Computed values

| compound | space group | case | method | remark | result | lab value |
|---|---|---|---|---|---|---|
| Hf2Fe7 intermetallic | #12 | - | r2SCAN meta-GGA | - | density of states within about 0.2 eV of the Fermi level 0.508 states/eV per atom; spin polarisation near the Fermi level -6.77 %; largest spin moment on one atom 2.515 μB | - |
| iron germanide (FeGe2) | #140 | - | WC | - | density of states within about 0.2 eV of the Fermi level 0.481 states/eV per atom; spin polarisation near the Fermi level -13.92 %; largest spin moment on one atom 1.288 μB | ordered moment = 1 μB (for Fe, 4.2 K, approximate) |
| CoRu6 | R-3m | - | r2SCAN meta-GGA | - | density of states within about 0.2 eV of the Fermi level 1.063 states/eV per atom; spin polarisation near the Fermi level -5.06 %; largest spin moment on one atom 1.897 μB | - |
| cobalt zirconium silicide (Co2ZrSi2) | #139 | uniaxial strain ε = -1% along [100] | mBEEF | - | density of states within about 0.2 eV of the Fermi level 0.393 states/eV per atom; energy relative to the unstrained cell 1.250 meV/atom; uniaxial stress, positive in tension -2.963 GPa | - |
| Mn4Ni5 intermetallic | #139 | - | DFT (PBEsol) | not the ground state; doubtful | density of states within about 0.2 eV of the Fermi level 1.122 states/eV per atom | - |
| LaAuInGa2 intermetallic | #44 | - | DFT (PBEsol) | - | density of states within about 0.2 eV of the Fermi level 0.282 states/eV per atom | - |
| barium nickel silver silicide (Ba2NiAg3Si2) | #156 | pressure: 2 GPa | r2SCAN meta-GGA | - | density of states within about 0.2 eV of the Fermi level 0.414 states/eV per atom | - |
| Rh3ReAs4 | Pm | +2% biaxial strain in the (001) plane, other dimensions held | r2SCAN meta-GGA | - | density of states within about 0.2 eV of the Fermi level 0.536 states/eV per atom; energy relative to the unstrained cell 15.52 meV/atom; mean in-plane stress, positive in tension 7.428 GPa | - |
| CaYZn2Ga2 intermetallic | #164 | - | DFT (PBEsol) | - | density of states within about 0.2 eV of the Fermi level 0.400 states/eV per atom | - |
| InZrSc5Sn | Amm2 | - | HSE06 hybrid DFT | - | density of states within about 0.2 eV of the Fermi level 1.010 states/eV per atom | - |
| BaCu2P2 | P4/nmm | - | DFT (PBEsol) | doubtful | density of states within about 0.2 eV of the Fermi level 0.384 states/eV per atom | - |
| sodium copper nitride (Na5CuN2) | #139 | +1% strain along the [001] axis, no transverse cell relaxation | DFT (PBEsol) | - | density of states within about 0.2 eV of the Fermi level 0.433 states/eV per atom; energy relative to the unstrained cell 0.631 meV/atom; uniaxial stress, positive in tension 1.085 GPa | - |
| YPdAu4 intermetallic | #216 | - | HISS | - | density of states within about 0.2 eV of the Fermi level 0.461 states/eV per atom; energy relative to the R3m structure 47.67 meV/atom | - |
| quaternary Heusler CrFeCoGe | F-43m | - | WC | - | density of states within about 0.2 eV of the Fermi level 0.733 states/eV per atom; mean Fermi velocity 1.416 10⁵ m/s; spin polarisation near the Fermi level 97.99 %; largest spin moment on one atom 1.653 μB | - |
| CaPdAu | Imma | - | vdW-DF3-opt1 | - | density of states within about 0.2 eV of the Fermi level 0.306 states/eV per atom | - |
| Ba2Mg4GaSn3 intermetallic | #115 | uniaxial strain ε = +0.5% along [001] | DFT (PBEsol) | - | density of states within about 0.2 eV of the Fermi level 0.372 states/eV per atom; energy relative to the unstrained cell 0.047 meV/atom; uniaxial stress, positive in tension 0.253 GPa | - |